Calculated properties

formula	symmetry	method	magnetic moment [μB per atom]
Co₃Nb₂Ge	P6₃/mmc	DFT-r2SCAN	1.06